Computed values

| formula | case | method | remark | result |
|---|---|---|---|---|
| V_O+NH defect near the interface of a-Al2O3 on single-layer MoS2 | 1.5 Å into the amorphous Al2O3 from interface 1 | HISS | one site in one model; includes a wider rearrangement of the stack; a lower structure may be missing; not checked against measurements | passivation reaction energy (negative if exothermic) exchanging atoms with N2 molecules and H2 molecules (Fermi level at mid-gap of monolayer MoS2) 0.32 eV; passivation reaction energy (negative if exothermic) from NH3, releasing H2 (Fermi level at mid-gap of monolayer MoS2) 1.55 eV |
| an O vacancy with added NH near the interface of orthorhombic Hf0.5Zr0.5O2(100) on amorphous SiO2 | 0.3 Å into the orthorhombic Hf0.5Zr0.5O2 from interface 1 | HSE06 hybrid DFT | one site in one model; not checked against measurements | passivation reaction energy (negative if exothermic) exchanging atoms with N2 molecules and H2 molecules (Fermi level at mid-gap of orthorhombic Hf0.5Zr0.5O2) -0.63 eV; passivation reaction energy (negative if exothermic) from NH3, releasing H2 (Fermi level at mid-gap of orthorhombic Hf0.5Zr0.5O2) 0.49 eV |